{"compound": "Y4Si2O7S3", "space_group": "I4_1/amd", "system": "S vacancy defect (VS), 4a (0, 0.75, 0.12), allowed μ_i giving the lowest defect ΔH_f", "method": "r2SCAN with HSE06 band edges", "remark": "further charges may be stable", "formation energy with the Fermi level at midgap [eV]": 0.16}